Computed values

CsCuS (space group Cmcm) / HSE06 hybrid DFT / volume 39.2 Å³/atom
Zr3Sc3Ru2Pd4 (space group I4/mmm), -0.8% biaxial strain in the (110) plane / GGA-PBEsol / volume 17.1 Å³/atom
Fe4HfSi3 (space group P4/mmm), -2% (001) biaxial strain / MACE-MPA-0 (machine-learned potential) / volume 11.3 Å³/atom
MgCa2F6 (space group P-31m) / DFT-LDA / volume 12.6 Å³/atom